- amorphous InGaZnO4 with a low mass density of 5.53 g cm⁻³, In atom (bonded to 5 O at 2.06 to 2.25 Å), quenched structure 7, no defects: HSE06 on r2SCAN geometries (remark: such values missed their lab check, which had only other elements; a learned potential made the glass) C_Q(¹¹⁵In) 147 MHz